At the PBEsol+SOC level, SrVF6 (strontium vanadium fluoride) (space group No. 166) (+2% biaxial strain in the (11-20) plane) shows a largest local spin magnetic moment μ_spin of 0.942 μB and a max. abs. orbital moment on a single atom of 0.150 μB.
According to rMS-RPBEl, NbVF6 (space group I4/mmm) (+1% uniaxial strain along [110]) has a largest local spin magnetic moment μ_spin of 2.459 μB.
According to mBJ, NiRe2O8 (space group P-3m1) has a largest local spin magnetic moment μ_spin of 1.813 μB.
At the BLYP level, NaMoTl2F6 (sodium molybdenum thallium fluoride) (space group No. 225) shows a largest local spin magnetic moment μ_spin of 2.472 μB.
According to PBE0, Ba2CrSbO6 (space group No. 225) (+0.75% biaxial strain in the (111) plane) has a largest local spin magnetic moment μ_spin of 2.629 μB, a total energy per atom referenced to zero strain of 1.630 meV atom⁻¹ and an average in-plane normal stress (+ tensile, − compressive) of 2.656 GPa.
At the WC level, TaV2MoO6 (space group R3) (at 5 GPa) (remark: doubtful) shows a largest local spin magnetic moment μ_spin of 1.608 μB.
At the r²SCAN level, MoVTe4 (molybdenum vanadium telluride) (space group No. 187) (-1.5% uniaxial strain along [1-100]) shows a largest local spin magnetic moment μ_spin of 1.206 μB.
According to HSE, Mg2EuAs2 (magnesium europium arsenide) (space group No. 164) (-1.5% biaxial strain in the (0001) plane) has a largest local spin magnetic moment μ_spin of 6.966 μB, a total energy per atom referenced to zero strain of 4.405 meV atom⁻¹ and an average in-plane normal stress (+ tensile, − compressive) of -1.956 GPa.